compound; symmetry; theory; refractive index at long wavelengths; electronic permittivity; refractive index at 589 nm; birefringence at long wavelengths; birefringence at 589 nm; Abbe number
Bi2CuSbO6; P2_1/c, monoclinic; r2SCAN shifted to the HSE06 gap; 2.34; 5.45; 2.45; 0.088; 0.131; 13